Calculated properties

Compound; Symmetry; System; Method; Remark; Isotropic component of the ⁹¹Zr hyperfine tensor [MHz]
monoclinic zirconia; -; La on the Zr site (LaZr), charge 0, spin 1/2, about C1 symmetry, nucleus: Zr with 7 O at 2.01 to 2.34 Å, 2.12 Å from the atom with the most spin; HSE06; "a lower, rearranged state exists; the isotropic part is numerically unsure by about 3 MHz; the isotropic part lacks core polarization"; 15.7
HZO; Pc, no. 7; Cu on the Hf site (CuHf), polar orthorhombic phase, Hf and Zr in alternate (001) planes, charge +1, spin 2, about C1 symmetry, nucleus: Zr with 7 O at 2.04 to 2.30 Å, 3.62 Å from the atom with the most spin; DD-PBE0 on HSE06 geometries; "hardly checked against measurements for such a metal; this charge is never the stable one; a lower, rearranged state exists; the isotropic part is numerically unsure by about 3 MHz; the isotropic part lacks core polarization"; -3.08